First-principles data

According to PBE+U, Fe11O17Rb (No. 160) has an enthalpy of formation of -1.72 eV atom⁻¹.
According to DFT (PBE), Sn3C2Ge (I-4m2) has an enthalpy of formation of 0.71 eV atom⁻¹.